{"formula": "Si", "sg": "P63/mmc", "case": "hexagonal-diamond structure, in shear on (0001) along [2-1-10], other stresses relaxed", "xc": "r2SCAN", "distance between the Si-Si neighbours that the load stretches most (at 0% shear strain) [Å]": 2.351, "distance between the Si-Si neighbours that the load stretches most (at 1.4% shear strain) [Å]": 2.354, "distance between the Si-Si neighbours that the load stretches most (at 3.5% shear strain) [Å]": 2.360, "distance between the Si-Si neighbours that the load stretches most (at 7% shear strain) [Å]": 2.370, "distance between the Si-Si neighbours that the load stretches most (at 10.5% shear strain) [Å]": 2.380, "distance between the Si-Si neighbours that the load stretches most (at 14% shear strain) [Å]": 2.391}
{"formula": "B2Ta", "sg": "P6/mmm", "case": "vanadium replacing Ta", "xc": "PBEsol on r2SCAN geometries", "remark": "not checked against measurements", "solution energy (against bulk V and bulk Ta) [eV]": -0.14}
{"formula": "HCO* → CO* + H* on Si/Ti-terminated Ti5Si3(0001)", "xc": "RPBE//rev-vdW-DF2", "remark": "the program warned about an electronic state", "activation barrier from the adsorbed reactant [eV]": 0.88}
{"formula": "BN", "sg": "F-43m", "case": "Mn on B's site", "xc": "HSE06", "remark": "less sure for a partly filled d or f shell; the host's gap may be too narrow; this method missed its lab check", "transition level above valence band (+2/+1) [eV]": 0.34, "transition level below conduction band (+2/+1) [eV]": 5.45, "transition level above valence band (+1/0) [eV]": 1.75, "transition level below conduction band (+1/0) [eV]": 4.04, "transition level above valence band (0/-1) [eV]": 2.88, "transition level below conduction band (0/-1) [eV]": 2.91}
{"formula": "P diffusion along the (10-13)[1-210] symmetric tilt grain boundary in hcp Ru", "xc": "RPBE", "remark": "the same calculation in r2SCAN missed its lab check", "migration barrier of the pair of substitutional P and a vacancy on Ru sites (along [1-210]) [eV]": 1.72, "migration barrier of the pair of substitutional P and a vacancy on Ru sites (along [30-3-2]) [eV]": 2.58, "migration barrier of the P interstitial or interstitialcy (along [1-210]) [eV]": 2.35, "migration barrier of the P interstitial or interstitialcy (along [30-3-2]) [eV]": 3.51}
{"formula": "single Sc-for-Ni substitution (site depth 0.7 Å) in Ni-terminated δ-Ni2Si(100)", "case": "axes b < a < c, Sc relaxes off the site", "xc": "rev-vdW-DF2", "remark": "this method missed its lab check on pure metals; the clean slab may be magnetic; run without spin, though it may be magnetic", "substitution energy (Sc taken from solid Sc, Ni returned to ferromagnetic solid Ni) [eV]": -0.24}
{"formula": "(NH2 + H)/AlN(10-10) at full coverage (one NH2 atop each surface Al, one H atop each surface N)", "case": "band of the Al-N stretch of NH2 bonded to Al and Mo (mixed with the wag of NH2 bonded to Al; 2 modes per cell) at the reacting site after the step N-H* + MoO2Cl2 → N-MoO2Cl* + HCl, 0.9 nm² cell", "xc": "r2SCAN+rVV10", "remark": "the product may have lower forms; less sure, as it couples to atoms that were held", "harmonic wavenumber (intensity-weighted mean) [cm-1]": 637}
{"formula": "polar orthorhombic (Pca21) ZrO2 with Ba on 3.12% of the cation sites and W on 3.12% of the cation sites", "case": "stress-free, one quasi-random Zr30BaWO64 cell", "xc": "HSE06", "remark": "not checked against measurements; uncertain, as one strain is very soft", "Hill bulk modulus [GPa]": 153, "Hill shear modulus [GPa]": 84}
{"formula": "ZrO2:Ga (Pca2₁, 6.25% cation-site substitution, 1.56% of O sites vacant for charge balance)", "case": "clamped to the polar phase's (001) plane at +1% biaxial strain, in its own lowest orientation, one quasi-random Zr30Ga2O63 cell", "xc": "HSE06 on r2SCAN+rVV10 geometries", "remark": "not checked against measurements", "energy relative to the polar Pca21 film [meV per formula unit]": -4.7}
{"formula": "Hf(CH3O)4 + CH3SH → Hf(CH3O)3(CH3S) + CH3OH (gas-phase protonolysis)", "xc": "ωB97M-V//ωB97X-D3(BJ)", "remark": "this method missed its lab check on transition metals' reaction enthalpies", "reaction enthalpy at 298 K [kJ/mol]": 48.1, "Gibbs energy of reaction at 100 °C and 1 bar [kJ/mol]": 44.0, "Gibbs energy of reaction at 200 °C and 1 bar [kJ/mol]": 42.7, "Gibbs energy of reaction at 300 °C and 1 bar [kJ/mol]": 41.3, "Gibbs energy of reaction at 400 °C and 1 bar [kJ/mol]": 39.8}
{"formula": "2D SnSe (monolayer, SnS prototype)", "case": "at -1% biaxial strain, in a form that is relaxed from a start with the two planes slid opposite ways, and the metals close together between the chalcogens, on the polar form's lattice", "xc": "r2SCAN", "remark": "not checked against measurements", "energy relative to the polar form [meV per 4-atom cell]": 187.46}
{"formula": "dissociative ionization of gaseous Cr(C6H6) to Cr + C6H6⁺ + 2 e⁻ by electron impact", "xc": "PBE0-D3(BJ)//ωB97X-D3(BJ)", "remark": "not checked against measurements", "thermochemical threshold energy at 0 K [eV]": 9.26}
{"formula": "freestanding (101)-oriented tetragonal Hf0.5Zr0.5O2 (P42/nmc) thin film with a thickness of 6 cation layers", "case": "indexed on a 3.6 × 3.6 × 5.2 Å cell, Hf and Zr in alternate planes, bare, doped with 2 N for O and 1 O vacancy per 45 Å² cell, dopants in the second cation layer", "xc": "r2SCAN+rVV10", "remark": "not checked against measurements; the doped film is only metastable", "mean change on doping in the bond vectors of cation layer 1 (counted from the face near the dopants) [Å]": 0.49, "mean change on doping in the bond vectors of cation layer 2 (counted from the face near the dopants) [Å]": 0.24, "mean change on doping in the bond vectors of cation layer 3 (counted from the face near the dopants) [Å]": 0.06, "mean change on doping in the bond vectors of cation layer 4 (counted from the face near the dopants) [Å]": 0.02, "mean change on doping in the bond vectors of cation layer 5 (counted from the face near the dopants) [Å]": 0.01, "mean change on doping in the bond vectors of cation layer 6 (counted from the face near the dopants) [Å]": 0.02}
{"formula": "the reaction Ni(CH3CH(CH2)NCHCHNCH(CH3)CH3)* → Ni* + CH3CH(CH2)NCHCHNCH(CH3)CH3* on Al-terminated NiAl(100)", "xc": "rev-vdW-DF2", "remark": "this method puts whole depositions too far uphill", "reaction energy (each species adsorbed separately) [eV]": -0.24}
{"formula": "the reaction N2H4* → 2 NH2* on Mo(321) precovered with 6.3 Br per nm²", "case": "1.11 nm² cell", "xc": "rev-vdW-DF2", "N-N distance in the transition state (breaking bond) [Å]": 1.79, "magnitude of the transition state's imaginary frequency (rigid slab) [cm-1]": 580, "net Bader charge on the adsorbate in the transition state [e]": -0.22, "zero-point correction to the forward barrier [eV]": -0.09}
{"formula": "uncovered (111) face of iridium", "case": "band of the antisymmetric Ru-C stretch of CH bonded to two C and Ru (the lower in wavenumber of 2 such; one mode per cell) at the reacting site after the step Ru(EtCp)2 → C14H17Ru* + H* (Ru(EtCp)2 dissociates at a C-H bond of an ethyl's CH3), 1.0 nm² cell", "xc": "rev-vdW-DF2", "remark": "such values missed their lab check in r2SCAN+rVV10; the product may have lower forms", "harmonic wavenumber [cm-1]": 380}
{"formula": "MoSe2 multilayer (5 layers, AbA/BcB/AbA/BcB/CaC stacking, bottom to top)", "case": "sites lettered from the bottom, anions in capitals", "xc": "rev-vdW-DF2 with spin-orbit coupling", "remark": "not checked against measurements", "valence band maximum relative to the vacuum above (at Γ) [eV]": -5.277, "share of the valence band maximum on layer 1 from the bottom [%]": 3, "share of the valence band maximum on layer 2 from the bottom [%]": 18, "share of the valence band maximum on layer 3 from the bottom [%]": 30, "share of the valence band maximum on layer 4 from the bottom [%]": 36, "share of the valence band maximum on layer 5 from the bottom [%]": 13}
{"formula": "2H-MoS2", "sg": "P6_3/mmc", "case": "W(Mo)-C(S) pair, 2H polytype, at the measured lattice, charge -1, Cs symmetry, local vibrational mode: the 3rd highest of 3", "xc": "r2SCAN", "harmonic wavenumber [cm-1]": 587, "harmonic wavenumber (¹³C in place of ¹²C at the defect's C) [cm-1]": 565}
{"formula": "periclase (MgO)", "case": "Tc(Mg) center, net spin 1 μB at charge 0 and 0 μB at charge -1", "xc": "HSE06", "remark": "such energies were too low in their lab check", "vertical emission energy if radiative (electron capture at charge 0) [eV]": 0.12, "vertical photoionization energy (electron release from charge -1) [eV]": 2.50, "vertical emission energy if radiative (hole capture at charge -1) [eV]": 4.04, "vertical photoionization energy (hole release from charge 0) [eV]": 6.42}
{"formula": "low quartz SiO2(10-10) with 7.6 vicinal silanols per square nanometre", "case": "etch step (*O)3Si(OH) + HF(g) → (*O)2SiF(OH) + *OH (HF breaking the Si-O back bond, with a neighbouring group of the surface as the proton's relay), 1.31 nm² cell", "xc": "transition-state theory on r2SCAN+rVV10", "remark": "this method missed its lab check on barriers", "log10 of the rate of crossing the barrier in s⁻¹ (from the gas at 1 Torr, per free site, 250 °C)": -11.6, "log10 of the rate of crossing the barrier in s⁻¹ (from the gas at 1 Torr, per free site, 600 °C)": -6.2, "log10 of the rate constant of crossing the barrier in s⁻¹ (from the adsorbed state, 25 °C)": -22.3, "log10 of the rate constant of crossing the barrier in s⁻¹ (from the adsorbed state, 250 °C)": -7.6, "log10 of the rate constant of crossing the barrier in s⁻¹ (from the adsorbed state, 600 °C)": 0.2}
{"formula": "amorphous InGaZnO4 (cooled at 3 K/ps)", "case": "Ga atom (bonded to 5 O; to 4 O without the defect; 3.65 Å from the defect) at an O vacancy with one H 3.7 Å away (charge -1; as H on metal; the missing O was bonded to 1 In, 1 Ga and 2 Zn; the metals nearest to the vacant site are Ga at 1.2 Å, Ga at 1.7 Å, Ga at 2.8 Å, Zn at 3.0 Å and In at 3.3 Å)", "xc": "LAK on r2SCAN geometries", "remark": "such values missed their lab check; a learned potential made the glass; it may ionize in a larger cell; metals trap two of the electrons, and in HSE06 such forms are almost never as stable as charge +1", "quadrupole coupling C_Q of ⁷¹Ga [MHz]": 18.0}
{"formula": "non-crystalline In–Ga–Zn oxide with [In]:[Ga]:[Zn] = 4:1:1", "case": "O atom (bonded to 4 In; to 3 In without the defect; 3.70 Å from the defect) at an O vacancy (charge +2; the missing O was bonded to 2 In and 1 Zn; nearest metals Zn at 1.9 Å, In at 1.9 Å, In at 2.3 Å, In at 3.1 Å and In at 3.2 Å)", "xc": "LAK on r2SCAN geometries", "remark": "such values missed their lab check; a learned potential made the glass", "quadrupole coupling C_Q of ¹⁷O [MHz]": 1.98}
{"formula": "indium gallium oxide (amorphous, 2 In per 1 Ga)", "case": "Ga atom (bonded to 5 O; 3.58 Å from the defect) at interstitial H (charge -1; as a hydroxyl; nearest metals In at 2.6 Å, In at 2.6 Å, In at 2.8 Å, In at 2.9 Å and In at 3.3 Å)", "xc": "LAK on r2SCAN geometries", "remark": "such values missed their lab check; a learned potential made the glass; metals trap two of the electrons, and in HSE06 such forms are almost never as stable as charge +1", "quadrupole coupling C_Q of ⁷¹Ga [MHz]": 24.2}
{"formula": "bare 4H-SiC(11-20)", "case": "etch step COF2(g) → CO (on 1 C) + 2 F (each on 1 Si) (COF2 breaking its C-F bond), 1.07 nm² cell", "xc": "RPBE//r2SCAN+rVV10", "remark": "not checked against measurements", "adsorption energy before reaction (negative if bound) [eV]": 0.14, "reaction energy (from the separated reactants to the product) [eV]": -3.95}
{"formula": "hydroxylated m-ZrO2(-111) at a bridging OH coverage of 4.5 nm⁻²", "case": "surface Zr atom (bonded to 6 O; 1.3 Å below the adsorbate-free surface's top heavy atom) beside the adsorbed product of the step O-H* + GaMe3 → O-GaMe2* + CH4, coverage 0.75 per nm²", "xc": "r2SCAN+rVV10", "remark": "the product may have lower forms", "shortest bond length Zr-O [Å]": 1.98, "longest bond length Zr-O [Å]": 2.21}
{"formula": "indium gallium oxide (amorphous, 1 In per 5 Ga)", "case": "O atom (bonded to 1 In and 2 Ga; 3.06 Å from the defect) at an O vacancy (charge 0; the missing O was bonded to 3 Ga; nearest metals Ga at 1.4 Å, Ga at 1.8 Å, Ga at 2.2 Å, Ga at 3.4 Å and Ga at 3.4 Å)", "xc": "r2SCAN", "remark": "not checked against measurements; a learned potential made the glass; with the core hole its sign may differ", "initial-state O 1s binding-energy shift (relative to its element's mean in the defect-free film) [eV]": -0.07, "initial-state O 1s binding-energy shift (relative to the same atom without the defect) [eV]": 0.17}
{"formula": "Zn2SnO4 (P4122) with Hf on 6.25% of the Zn sites (1.5×10²¹ cm⁻³)", "case": "periodic array of neutral dopants, site beside 6 O, at the undoped r2SCAN lattice, site symmetry 2, no spin-orbit coupling", "xc": "TASK on r2SCAN geometries", "remark": "not checked against measurements; another form is close in energy, and other methods may prefer it", "number of free electrons per dopant": 2}
{"formula": "beta-N4Si3", "case": "H(i)-V(Si) pair, net spin 1 μB at charge -2 and 0 μB at charge -3", "xc": "r2SCAN", "remark": "one charge is never the lowest (negative U); such barriers missed their lab check, and real ones can be far lower", "classical capture barrier from the configuration-coordinate curves (electron capture at charge -2) [eV]": 1.85, "Marcus capture barrier (hole capture at charge -3) [eV]": 0.70}
{"formula": "the gas-phase silylation Ir(cod)Cp + SiH4 → Ir(SiH3)(cod) + CpH", "case": "cod: 1,5-cyclooctadiene", "xc": "PW6B95-D3(BJ)//ωB97X-D3(BJ)", "remark": "not checked against measurements; a lower saddle may exist", "transition-state enthalpy at 298 K (relative to the separated reactants, singlet path, step 1 of 2) [kJ/mol]": 97.0}
{"formula": "uncovered (110) face of tantalum", "case": "band of the skeletal bend at CH bonded to two C and two Ta (mixed with the symmetric Ta-C stretch of CH bonded to two C and two Ta; the lower in wavenumber of 2 such; 2 modes per cell) at the reacting site after the step RuCp2 → Ru(C5H5)* + C5H5*, 1.2 nm² cell", "xc": "r2SCAN+rVV10", "remark": "not checked against measurements; the product may have lower forms", "infrared intensity (per cell, field normal to the surface) [km/mol]": 0.2}
{"formula": "otherwise clean GaN(10-10) slab with a single Sc atom in the nearest like top site that has no bond to the site", "case": "reaction CH3* + H* → CH4(g) (recombinative desorption) at two bonded surface atoms (Ga-CH3 and N-H), 1.32 nm² cell", "xc": "transition-state theory on r2SCAN+rVV10", "remark": "this method missed its lab check on barriers", "log10 of the rate constant of crossing the barrier in s⁻¹ (700 °C)": 1.2, "log10 of the rate constant of crossing the barrier in s⁻¹ (900 °C)": 3.2, "log10 of the rate constant of crossing the barrier in s⁻¹ (1100 °C)": 4.7}
{"formula": "non-crystalline In–Ga–Zn oxide with [In]:[Ga]:[Zn] = 1:1:2", "case": "Zn atom (bonded to 4 O; 3.51 Å from the defect) at an O vacancy (charge 0; the missing O was bonded to 1 Ga and 2 Zn; nearest metals Zn at 1.6 Å, Ga at 1.6 Å, Zn at 2.1 Å, Zn at 3.3 Å and Ga at 3.3 Å)", "xc": "r2SCAN", "remark": "such values missed their lab check; a learned potential made the glass; includes a lasting rearrangement of the glass", "quadrupole coupling C_Q of ⁶⁷Zn [MHz]": -15.1, "field-gradient asymmetry η": 0.42}